crystal; symmetry; system; theory; remark; result
tetragonal Al2AgCo(110) slab; P4/mmm; d_slab = 8.1 Å; DFT (PBEsol); doubtful; degree of spin polarisation around EF -5.41 %
cubic InCuAuCo; F-43m; -; PW91; doubtful; "degree of spin polarisation around EF -28.51 %; maximum local spin moment 0.581 Bohr magnetons"
Fe2Co3Ni3; Pmmm; -; DFT (PBEsol); -; "degree of spin polarisation around EF -43.96 %; maximum local spin moment 2.700 Bohr magnetons"
PtCo; -; (110)-oriented film, about 11 Å thick, with silicon in place of the outermost platinum; WC; doubtful; degree of spin polarisation around EF -55.76 %
monoclinic VAlSe4; P2/m; 2D sheet, layer count 1; PBE+D3(BJ); -; "degree of spin polarisation around EF 38.15 %; maximum local spin moment 0.183 Bohr magnetons"
rhombohedral Fe2O3(10-11) slab; R-3c; d_slab = 7.8 Å; DFT (PBEsol); -; degree of spin polarisation around EF -55.18 %
Ce2O3; -; (0001)-oriented film, about 12 Å thick, with selenium in place of the outermost oxygen; DFT (PBEsol); -; "degree of spin polarisation around EF 62.23 %; maximum local spin moment 0.789 Bohr magnetons"
L12 PtFe3(111) slab; Pm-3m; d_slab = 4.2 Å; DFT (PBEsol); doubtful; degree of spin polarisation around EF -63.63 %
cubic CrCo2Si; Fm-3m; -; DFT (PBE); doubtful: the average over energy may be far from the value at the Fermi level itself, and can even change the other way; degree of spin polarisation around EF 81.93 %
Co2FeAl; Fm-3m; Cr substituting for Fe, 1 in 8; DFT (PBEsol); doubtful: the average over energy may be far from the value at the Fermi level itself, and can even change the other way; degree of spin polarisation around EF 16.27 %
awaruite (FeNi3); -; (111) surface plane, d_slab = 6.0 Å; DFT-LDA; doubtful; degree of spin polarisation around EF -55.23 %
L10 FeNi(110) slab; P4/mmm; d_slab = 7.1 Å; DFT (PBE); doubtful; degree of spin polarisation around EF -71.38 %
hexagonal CuNi(11-20) slab; P-6m2; d_slab = 6.2 Å; DFT (PBEsol); doubtful; "degree of spin polarisation around EF -56.58 %; maximum local spin moment 0.542 Bohr magnetons"
orthorhombic NiFe3B2(110) slab; Fmm2; d_slab = 3.6 Å; DFT (PBEsol); -; "degree of spin polarisation around EF -37.77 %; maximum local spin moment 2.408 Bohr magnetons"
HfVO4; Cmmm; (010) surface, 6.7 Å film; revPBE; doubtful; degree of spin polarisation around EF 100 %
monoclinic PtSn2VS8; P2; 2D sheet, layer count 1; PBE+D3(BJ); -; "degree of spin polarisation around EF 99.87 %; maximum local spin moment 0.985 Bohr magnetons"
cubic AgNi(110) slab; Pm-3m; d_slab = 4.2 Å; DFT (PBE); doubtful; degree of spin polarisation around EF -79.47 %
full-Heusler SnCo2Ti; -; Ni_Co center, dopant: Ni, 25%; DFT (PBEsol); doubtful: the average over energy may be far from the value at the Fermi level itself, and can even change the other way; degree of spin polarisation around EF -13.65 %
tetragonal MnCaSi(100) slab; P4/nmm; d_slab = 3.9 Å; DFT (PBEsol); doubtful; degree of spin polarisation around EF -27.52 %
fcc Ni(001) slab; -; d_slab = 21.1 Å; DFT (PBE); -; "degree of spin polarisation around EF -80.78 %; maximum local spin moment 0.760 Bohr magnetons"
RhCu; P-6m2; (11-20) surface, 6.7 Å film; DFT (PBE); doubtful; "degree of spin polarisation around EF -10.88 %; maximum local spin moment 0.370 Bohr magnetons"
rutile VO2(100) slab; P4_2/mnm; d_slab = 9.2 Å; PBE+U; -; "degree of spin polarisation around EF 100 %; maximum local spin moment 1.445 Bohr magnetons"
Rh; -; (311)-oriented film, about 11 Å thick, with cobalt in place of the outermost rhodium; RPBE; -; "degree of spin polarisation around EF -15.54 %; maximum local spin moment 2.010 Bohr magnetons"
NaFeO2; R-3m; (11-20) surface, 5.7 Å film; DFT-LDA; doubtful; degree of spin polarisation around EF -20.04 %
L10 PtFe(110) slab; -; d_slab = 5.7 Å; LDA (VWN); doubtful; degree of spin polarisation around EF -44.71 %
TiAu2; -; (001) film, about 13 Å thick, with Hg for the outermost Au; DFT (PBEsol); doubtful; degree of spin polarisation around EF 1.02 %
tetragonal FeKF3; I4/mcm; -; r2SCAN meta-GGA; -; degree of spin polarisation around EF -100 %
cubic RuFe(001) slab; Fd-3m; d_slab = 7.3 Å; r²SCAN+rVV10; not the ground state; "degree of spin polarisation around EF 1.80 %; maximum local spin moment 2.992 Bohr magnetons"
L12 Pt3Mn(111) slab; Pm-3m; d_slab = 4.5 Å; DFT (PBE); doubtful; degree of spin polarisation around EF 0.76 %
double perovskite MoMnBa2O6; -; -; LAK; doubtful: the average over energy may be far from the value at the Fermi level itself, and can even change the other way; degree of spin polarisation around EF 31.40 %
orthorhombic FeCo(100) slab; Cmmm; d_slab = 8.4 Å; PBE+rVV10L; doubtful; degree of spin polarisation around EF -70.03 %
cubic MnFe(110) slab; Pm-3m; d_slab = 5.9 Å; r2SCAN meta-GGA; -; degree of spin polarisation around EF -49.89 %